First-principles data

rhombohedral NiPbO3 (R-3, no. 148)
functional: GGA-PBEsol
highest zone-centre vibration of the computed cell: 660.2 cm⁻¹

rhombohedral Hg3Mg4Se7 (R3, no. 146)
functional: HSE
highest zone-centre vibration of the computed cell: 287.8 cm⁻¹

rhombohedral YScO3 (yttrium orthoscandate) (R3c, no. 161)
functional: GGA-PBEsol
highest zone-centre vibration of the computed cell: 640.0 cm⁻¹

KNaIn2I2Br2 (P2/m)
functional: HSE
highest zone-centre vibration of the computed cell: 139.8 cm⁻¹

GaOCl (Pmmn)
functional: HSE06+D3(BJ)
highest zone-centre vibration of the computed cell: 758.3 cm⁻¹

cubic Fr2RbBiH6 (Fm-3m, no. 225)
functional: HSE12
highest zone-centre vibration of the computed cell: 1228 cm⁻¹
Poisson's ratio (Hill average): 0.263
longitudinal speed of sound in a polycrystal: 2.267 km/s
transverse speed of sound in a polycrystal: 1.287 km/s
elastic Debye temperature: 146.1 K

Ca2Si (Fm-3m)
functional: GGA-PBEsol
highest zone-centre vibration of the computed cell: 240.3 cm⁻¹

tetragonal HfZrIr2As2 (P-4m2, no. 115)
functional: PET-OMAD-S (machine-learned potential)
highest zone-centre vibration of the computed cell: 235.9 cm⁻¹
energy of mixing from ZrIrAs and HfIrAs in the F-43m structure: -1.264 meV/atom

orthorhombic Ni2CuAgC8N8 (Amm2, no. 38)
functional: PET-OMat-S+D3(BJ) (machine-learned potential)
highest zone-centre vibration of the computed cell: 2284 cm⁻¹

Cs2SbF5 (Cmcm)
functional: r²SCAN
highest zone-centre vibration of the computed cell: 530.0 cm⁻¹

tetragonal CdHg3Tl4Cl4 (I-42m, no. 121)
functional: PET-OMat-S (machine-learned potential)
highest zone-centre vibration of the computed cell: 111.7 cm⁻¹
energy of mixing from HgTlCl and CdTlCl in the P4/nmm structure: -1.842 meV/atom

In2ZnSiTe4 (I-42m)
functional: vdW-DF-cx
highest zone-centre vibration of the computed cell: 324.4 cm⁻¹